Computed values

MnSeS in P-3m1, 4/4 superlattice
functional: r²SCAN+rVV10
electronic DOS in a window of about ±0.4 eV centered on the Fermi energy: 0.244 states/eV per atom
spin polarisation in the vicinity of the Fermi level: 72.92 %
largest local magnetic moment (spin contribution): 3.319 Bohr magnetons

α-MoB
functional: TM
electronic DOS in a window of about ±0.4 eV centered on the Fermi energy: 0.355 states/eV per atom

Ti2Pt2CuPdAu2 in P-4m2, 1 + 1 superlattice
functional: OFR2
electronic DOS in a window of about ±0.4 eV centered on the Fermi energy: 0.588 states/eV per atom

Mg$_2$YSiGe in Cmme, 2/2 superlattice
functional: PBEsol
electronic DOS in a window of about ±0.4 eV centered on the Fermi energy: 0.417 states/eV per atom

ordered Sr$_{0.5}$Ca$_{0.5}$IrO$_3$ in Amm2, 1/1 superlattice
functional: PBEsol
electronic DOS in a window of about ±0.4 eV centered on the Fermi energy: 0.485 states/eV per atom

ordered Hf$_{0.5}$Ti$_{0.5}$PdNiAl in P-4m2, 1/1 superlattice
functional: r²SCAN+rVV10
electronic DOS in a window of about ±0.4 eV centered on the Fermi energy: 0.630 states/eV per atom

HgCu$_2$SbSe$_2$S$_2$ in Fmm2, 1/1 superlattice
functional: HSE06
remark: doubtful: the average over energy may be far from the value at the Fermi level itself, and can even change the other way
electronic DOS in a window of about ±0.4 eV centered on the Fermi energy: 0.263 states/eV per atom

Nb$_2$Co$_3$Ge in P6$_3$/mmc
functional: PBEsol
electronic DOS in a window of about ±0.4 eV centered on the Fermi energy: 1.183 states/eV per atom